At the DFT-PBE level, LaRu₃Pb₂ [P6/mmm, #191] (at 6 GPa) shows a magnetic moment of 0.11 μB/atom. At the DFT-PBEsol level, a 2D sheet of WSeTe (+1% uniaxial strain in its plane, at right angles to a shortest lattice vector) shows a directional harmonic mean hole mass ⟨1/mh*⟩⁻¹ of 0.438 m₀, an E_strain of 0.988 meV atom⁻¹ and a uniaxial stress as force per unit width (positive for tension) of 1.060 N/m. At the HSE06@PBE level, GeSi2N4 [Pm] shows a calculated smallest direct gap of 5.084 eV. According to GFN1-xTB (tight binding), Nb [Fm-3m] (remark: doubtful: the cell is unstable against strain in DFT) has a C11 of 24.97 GPa, a C12 of 119.4 GPa and a C44 of -39.32 GPa. According to optB88-vdW, HfTi₄Se₁₀ [P3̄m1, #164] (-1.2% biaxial strain in the (0001) plane) has a density of states N(E) averaged over approximately EF ± 0.4 eV of 0.273 states/eV per atom, an E_strain of 2.738 meV atom⁻¹ and an average of the two in-plane principal stresses (tension taken as positive) of -1.612 GPa. At the PET-MAD-S 1.6 (machine-learned potential) level, Zr4C3N [Pm-3m] shows a G_Hill of 161.6 GPa, a VRH Young's modulus of 386.9 GPa, a C11 of 471.4 GPa, a C12 of 83.50 GPa and a C44 of 143.1 GPa. At the DFT-PBE level, KTiS2 [R-3m] shows a volume of 21.2 Å3/atom. At the DFT-PBEsol level, SiGeO₄ [Cmmm, #65] shows an enthalpy of formation of -2.28 eV atom⁻¹. At the DFT-r2SCAN level, Ag₃CuIn₄ [Pmm2, #25] shows a cell length a of 3.142 Å, a lattice parameter b of 8.772 Å, a lattice parameter c of 5.915 Å, a volumetric mass density of 8.621 g cm⁻³, a mean NN distance of 2.817 Å and a smallest first-neighbour distance of indium of 2.755 Å. At the HSE06@PBE level, Al8P7As [Cm] (+2% biaxial strain in the (010) plane) shows a calculated E_gap of 1.05 eV. At the DFT-PBE level, Cr₃RuAs₄ [P2/m, #10] shows a density of states N(E) averaged over approximately EF ± 0.2 eV of 0.522 states/eV per atom, a spin polarization around the Fermi energy of 41.54 % and a maximum site-projected spin moment of 3.149 μB. At the DFT-r2SCAN level, ZrCr₃N₄ [Cmmm, #65] shows a calculated E_gap of 0.00 eV.